Simulation summary

rubidium lithium tin selenide RbLiSnSe2 (C2/m) by r²SCAN+rVV10 shifted to the HSE06 gap => refractive index along the a axis at 589 nm 2.50, refractive index n_b at 589 nm 2.66, refractive index at 589 nm normal to the ab plane 3.20
AgTcO4Br (C2/m) by r²SCAN shifted to the HSE06 gap => principal index of refraction at λ = 589 nm with vibration direction 29° from c 4.43, index of refraction at 589 nm along a principal axis tilted 15° from a 2.11, refractive index n_b at 589 nm 2.29
Bi2O2S (Pnnm) by r²SCAN shifted to the HSE06 gap + SOC => refractive index along the a axis at 589 nm 3.72, refractive index n_b at 589 nm 3.38, refractive index along the c axis at 589 nm 3.92
lanthanum praseodymium nitride LaPr2N3 (Immm) by r²SCAN shifted to the HSE06 gap => refractive index along the a axis at 589 nm 2.65, refractive index n_b at 589 nm 2.63, refractive index along the c axis at 589 nm 2.65
sodium bismuth hydride Na4BiH (C2/m) by r²SCAN shifted to the HSE06 gap + SOC => refractive index n_b at 589 nm 2.86, index of refraction at 589 nm along a principal axis tilted 40° from a 2.86, principal index of refraction at λ = 589 nm with vibration direction 28° from c 2.89
C9H12Cl2NO4P (P-1) by r²SCAN+rVV10 shifted to the HSE06 gap => refractive index at 589 nm in a direction 39° from the b axis 1.58, refractive index at 589 nm in a direction 51° from the b axis 1.79, principal index of refraction at λ = 589 nm with vibration direction 5° from c 2.17
orthorhombic perovskite praseodymium indate by r²SCAN shifted to the HSE06 gap => refractive index along the a axis at 589 nm 2.09, refractive index n_b at 589 nm 2.05, refractive index along the c axis at 589 nm 2.10
Cs5PTe (P4/mmm) by r²SCAN+rVV10 shifted to the HSE06 gap => ordinary refractive index at 589 nm 3.13, refractive index along the c axis at 589 nm 2.82
rubidium nickel thorium sulfide RbNiThS3 (Cmcm) by r²SCAN+rVV10 shifted to the HSE06 gap => refractive index along the a axis at 589 nm 2.51, refractive index n_b at 589 nm 2.21, refractive index along the c axis at 589 nm 2.52
Ba2B2O5 (barium pyroborate) (P21/c) by r²SCAN shifted to the HSE06 gap => refractive index n_b at 589 nm 1.68, index of refraction at 589 nm along a principal axis tilted 39° from a 1.70, principal index of refraction at λ = 589 nm with vibration direction 51° from c 1.72
Ba3Ge2B6O16 (P-1) by r²SCAN shifted to the HSE06 gap => refractive index at 589 nm in a direction 18° from the b axis 1.70, index of refraction at 589 nm along a principal axis tilted 46° from a 1.72, principal index of refraction at λ = 589 nm with vibration direction 44° from c 1.73
Cu2HgI2Cl2 (P2) by r²SCAN+rVV10 shifted to the HSE06 gap => refractive index n_b at 589 nm 2.31, index of refraction at 589 nm along a principal axis tilted 39° from a 2.33, principal index of refraction at λ = 589 nm with vibration direction 33° from c 3.24
C7H5FN2S (P21/c) by r²SCAN+rVV10 shifted to the HSE06 gap => refractive index n_b at 589 nm 1.72, refractive index n for 589 nm light polarised almost normal to the a–b plane 1.95, index of refraction at 589 nm along a principal axis tilted 8° from a 2.22
SbO(PO4) (P212121) by r²SCAN shifted to the HSE06 gap => refractive index along the a axis at 589 nm 1.70, refractive index n_b at 589 nm 1.70, refractive index along the c axis at 589 nm 1.69
AgNO2 (Imm2) by r²SCAN+rVV10 shifted to the HSE06 gap => refractive index along the a axis at 589 nm 1.79, refractive index n_b at 589 nm 2.42, refractive index along the c axis at 589 nm 2.01
calcium vanadium oxide Ca2VO3 (Immm) by r²SCAN+U shifted to the HSE06 gap => refractive index along the a axis at 589 nm 2.06, refractive index n_b at 589 nm 2.06, refractive index along the c axis at 589 nm 2.07
BePo (beryllium polonide) (P63mc) by r²SCAN+rVV10 shifted to the HSE06 gap => ordinary refractive index at 589 nm 3.08, refractive index along the c axis at 589 nm 3.12
samarium manganese aluminum sulfide Sm3MnAlS7 (P63) by r²SCAN shifted to the HSE06 gap => ordinary refractive index at 589 nm 2.60, refractive index along the c axis at 589 nm 2.65
lead lanthanum sulfide PbLa2S4 (I-42d) by r²SCAN shifted to the HSE06 gap => ordinary refractive index at 589 nm 3.08, refractive index along the c axis at 589 nm 3.01
YVSbO6 (Cc) by r²SCAN+U shifted to the HSE06 gap => principal index of refraction at λ = 589 nm with vibration direction 10° from c 1.99, refractive index n_b at 589 nm 2.13, RI at 589 nm (almost normal to the bc plane) 2.14
C4H8ClNO2S (P21/c) by r²SCAN+rVV10 shifted to the HSE06 gap => refractive index n_b at 589 nm 1.69, index of refraction at 589 nm along a principal axis tilted 44° from a 1.71, principal index of refraction at λ = 589 nm with vibration direction 45° from c 1.94
Li2CaCrO4 (I-42m) by r²SCAN+U shifted to the HSE06 gap => ordinary refractive index at 589 nm 1.93, refractive index along the c axis at 589 nm 1.92
rubidium sodium lead oxide RbNaPbO3 (C2/c) by r²SCAN shifted to the HSE06 gap => index of refraction for 589 nm light polarized perpendicular to the bc-plane 1.92, refractive index along the c axis at 589 nm 1.99, refractive index n_b at 589 nm 2.03
rubidium vanadium fluoride RbVF4 (Cmmm) by r²SCAN+U shifted to the HSE06 gap => refractive index along the a axis at 589 nm 1.47, refractive index n_b at 589 nm 1.48, refractive index along the c axis at 589 nm 1.51